DFT results

Formula	Symmetry	System	Theory	Elastic constant C33 [GPa]	Elastic constant C44 [GPa]	Poisson's ratio (Hill average)	Longitudinal speed of sound in a polycrystal [km/s]	Transverse speed of sound in a polycrystal [km/s]	Elastic Debye temperature [K]	observed
LiNbO3	No. 167	same cell size and shape as LiUO3	DFT-r2SCAN	204.5	97.97	0.024	6.389	4.461	616.2	unstrained LiNbO3 (R3c): Poisson's ratio = 0.25, longitudinal speed of sound = 6.57 km/s (acoustic velocity for backward Brillouin scattering), transverse speed of sound = 3600 m/s (single crystal, quasi-shear wave, about 5 deg from Z axis in Y-Z plane), Debye temperature = 560 K (calorimetric, approximate; same value from elastic constants)